Computed values

compound	theory	binding energy between the layers [meV/Å²]	van der Waals gap [angstrom]	interface dipole energy [eV]
monolayer LaOCl stacked on monolayer BiClTe	r2SCAN+rVV10	10.2	3.51	-0.0623
monolayer PtSeS stacked on monolayer MoS2	r2SCAN+rVV10	16.2	3.33	0.0519
MoSSe on MoSe2	r2SCAN+rVV10	17.4	3.54	-0.00633
monolayer HfNI stacked on monolayer BiClTe	r2SCAN+rVV10	12.9	3.80	-0.0695
monolayer PtSe2 stacked on monolayer HgI2	r2SCAN+rVV10	10.4	3.55	0.0202
monolayer SnS stacked on monolayer ZnPS3	r2SCAN+rVV10	15.3	3.44	0.0769
PbBi2Te4 on GaS	r2SCAN+rVV10	12.8	3.57	0.0385
monolayer Bi2Te2Se stacked on monolayer MoTeS	r2SCAN+rVV10	15.7	3.48	-0.103
monolayer HfSe2 stacked on monolayer Mo0.5W0.5Se2	r2SCAN+rVV10	15.7	3.48	0.0556
monolayer WSi2N4 stacked on monolayer HfS2	r2SCAN+rVV10	16.9	3.32	-0.0984
WSi2N4 on CdI2	r2SCAN+rVV10	13.8	3.53	-0.0677
monolayer MgCl2 stacked on monolayer HgI2	r2SCAN+rVV10	7.43	3.60	-0.0560